DFT results

[HSE06] baddeleyite-type HfO2, pair made of a Sc-for-Hf substitution and a Lu-for-Hf substitution (ScHf–LuHf): metastable E(0/-) - E_VBM = 1.01 eV, metastable E_CBM - E(0/-) = 4.68 eV, metastable E(-/2-) - E_VBM = 0.89 eV, metastable E_CBM - E(-/2-) = 4.80 eV
[HSE06] monoclinic ZrO2 (P21/c), pair made of an interstitial H atom and a C-for-O substitution (H_i–C_O): metastable E(4+/3+) - E_VBM = 1.80 eV, metastable E_CBM - E(4+/3+) = 3.41 eV, metastable E(3+/2+) - E_VBM = 2.86 eV, metastable E_CBM - E(3+/2+) = 2.35 eV, metastable E(2+/+) - E_VBM = 2.56 eV, metastable E_CBM - E(2+/+) = 2.65 eV